Within r2SCAN, Mo3Mn3C (space group Fd-3m, #227) (remark: metallic, and in good metals electrons carry most of the heat) is found to have a ratio of bulk to shear moduli (K/G) of 1.46, a vl of 6.40 km s⁻¹, a shear sound velocity of 3.83 km s⁻¹, an average elastic wave velocity vm of 4.24 km s⁻¹, a TD of 537 K and a minimum lattice thermal conductivity of 1.4 W/mK.